Boltzmann equation in r2SCAN+U gives Cu5MgO8 in I-4m2, No. 119 (remark: without scattering by spins) a r2SCAN+U Boltzmann-transport phonon thermal conductivity anisotropy factor (highest/lowest direction) at room temperature of 1.19, a lattice thermal conductivity along the least conductive direction at room temperature (BTE, r2SCAN+U) of 12.15 W m⁻¹ K⁻¹ and an average κ_lat (r2SCAN+U, 300 K) of 13.67 W m⁻¹ K⁻¹.
AMSET without the carriers' screening of phonons (r2SCAN's bands fitted to HSE06's, with spin-orbit coupling) gives chalcopyrite CuBSe2 in I-42d a Fröhlich scattering fraction for holes in the impurity-free crystal at 600 K of 95 %, a thermoelectric power factor (PF) anisotropy ratio, best/worst axis, with hole doping optimized for the best axis (AMSET, T = 600 K) of 1.3, a p-type PF_max (AMSET, best axis, 600 K) of 26.9 μW/(cm K²), an AMSET-predicted p-type electrical conductivity at a carrier density of 10¹⁹ cm⁻³ and T = 600 K of 78 S/cm and a μ_p from AMSET at 600 K and 10¹⁹ holes/cm³ of 48 cm2/V·s.
DFT-r2SCAN predicts that Sr3Ag4Sb4 in Immm has a shear modulus G of 30 GPa and a Young's modulus of 75 GPa.
r2SCAN+rVV10 predicts that Mn4H7 in P-43m, No. 215 has a crystallographic density D_x of 5.13 g/cc, a ΔE vs. competing phases of -14 meV/atom, an E_coh of 2.83 eV per atom and a total density of states (TDOS) at E_F of 0.18 per eV per atom.
DFT-r2SCAN gives Ca4Ni3In16 (001) in P4/mmm, No. 123 (no spin) a surface formation energy of 0.58 J/m^2.
strained cells' stresses (r2SCAN+rVV10) predicts that AlGeTe3 in P-31m, No. 162 (temperature: 600, carriers: electrons, doping: 19) has a longitudinal elastic modulus (AMSET input) of 51 GPa.
DFT-r2SCAN predicts that Ti3AuN in Cmcm, No. 63 has a net magnetization of 0.00 μB per atom.
DFT-HSE06 predicts that Th3OsSe2 in C2/m, No. 12 has a computed energy gap of 0.00 eV.
r2SCAN+rVV10 predicts that PbLa2Se4 (100) in I-42d, No. 122 (remark: may be polar) has a surface formation energy of 0.80 J/m^2.
DFT-r2SCAN predicts that MnSc4S7 in Cm has a max. atomic moment of 4.28 μ_B, a saturation magnetisation μ_0M_s of 0.00 T and an energy change from FM to the most stable non-FM ordering of -16 meV per magnetic atom.
the bands' velocities (r2SCAN, with PBEsol's spin-orbit correction) gives Ta2C (tantalum hemicarbide) in P-31m, No. 162 a Drude plasma energy at the r2SCAN level, with any correction for the spin-orbit interaction of 2.70 eV.
DFT-r2SCAN gives the (212) surface of TaNb12Al3 in Pmmm a surface formation energy of 2.31 J/m^2.
r2SCAN+rVV10 gives Ho3Mg8 in R-3m an E_p,mid/E_p,max of the three principal plasma energies of 1, a solar absorption efficiency of a flat surface of 37 %, a visible light transmittance of a film 10 nm thick of 25 %, a −Re(ε)/Im(ε) at a wavelength of 633 nm of 0.32, a power reflection coefficient at 633 nm of 61 % and a 633 nm reflectivity contrast between light polarizations of 7 points.
full matrix elements in PBEsol, on HSE06's bands predicts that ordered Mg0.25Zn0.75Te in I-42m, No. 121 has an electron mobility calculated with full electron–phonon matrix elements of 840 cm2/V·s.
DFT-r2SCAN gives SrNb8O14 in Pbam a crystallographic density D_x of 6.19 g/cc, a ΔE vs. competing phases of -29 meV/atom and an E_coh of 6.81 eV per atom.
r2SCAN+rVV10 predicts that A15 Nb3Bi has an E_p,mid/E_p,max of the three principal plasma energies of 1, a solar absorption efficiency of a flat surface of 40 %, a visible light transmittance of a film 10 nm thick of 14 %, a −Re(ε)/Im(ε) at a wavelength of 633 nm of 0.00, a power reflection coefficient at 633 nm of 57 % and a 633 nm reflectivity contrast between light polarizations of 0 points.
Boltzmann equation in r2SCAN+U predicts that BaCuZnF7 in P21/c, No. 14 (remark: without scattering by spins) has a r2SCAN+U Boltzmann-transport phonon thermal conductivity anisotropy factor (highest/lowest direction) at room temperature of 1.22, a lattice thermal conductivity along the least conductive direction at room temperature (BTE, r2SCAN+U) of 1.75 W m⁻¹ K⁻¹ and an average κ_lat (r2SCAN+U, 300 K) of 1.91 W m⁻¹ K⁻¹.
phonons alone in PBEsol, with the spins held in order, at 300 K gives Fe2IrSi in F-43m a mean free path of conduction electrons at room temperature limited by lattice vibrations alone of 12.5 nm and an intrinsic (phonon-limited) resistivity ρ at room temperature of 14.35 μΩ cm.
r2SCAN+rVV10 predicts that ordered In1.5Ga0.5O3 in R-3, No. 148 has an energy of the next band above the CBM at the same k-point, relative to the CBM of 4.08 eV, a smallest energy separation to the next band among states near the valence band maximum of 0.00 eV, an effective hole mass m_h* along the direction of smallest mass of 2.60 m₀, a hole effective mass in the heaviest direction of 3.64 m₀, an absolute VBM offset between spin channels of 0.00 eV and a splitting between the top two valence bands at the VBM of 0.16 eV.
DFT-r2SCAN predicts that Sc3HfN4 in Cmmm, No. 65 has a spin polarization of the current (negative for minority spin) of 0.00 %, a lowest plasma frequency ω_p along any direction of 5.08 eV, a maximum directional plasma frequency ω_p,max of 5.33 eV, a ρλ figure of merit of 16.4 10⁻¹⁶ Ω m², a ρ_0λ along the optimal transport axis of 15.9 10⁻¹⁶ Ω m² and a ρλ along the worst axis of 17.3 10⁻¹⁶ Ω m².
DFT-r2SCAN gives SmFe2Ge2 in I4/mmm, No. 139 an E_form of -0.48 eV per atom.
DFT-r2SCAN predicts that Ca3Nb2O8 (10-11) in R-3m, No. 166 has an ionization energy of 5.68 eV.
r2SCAN0 gives HfB2O5 in P21/c, No. 14 (remark: without LO-TO splitting) an ω_max(Γ) of 1197 cm^-1.
DFT-r2SCAN gives Ti4ON3 in Pm-3m, No. 221 a net magnetization of 0.00 μB per atom.